Q: What does r2SCAN give for the (111) surface of Bi4O3(BO3)2 (P21/c)?
A: The E<sub>surf</sub> is 0.58 J m-2.